Computed values

DFT (PBEsol) gives CaAg₂Ga₂ (#129) a lowest zone-centre optic mode frequency (negative when imaginary) of 46.92 cm^-1. DFT (r2SCAN) predicts that a (010) slab of Cs₂SrZn₂S₄ (#12) (6.1 Å film) has an ionization potential (IP) of 3.62 eV.